LiAgLuBiTe₄ (No. 10) by MS2 (remark: doubtful: it includes the strain energy of another functional's geometry) → formation energy referenced to the P2/m phases of Li₂LuBiTe₄ and Ag₂LuBiTe₄ -20.47 meV per atom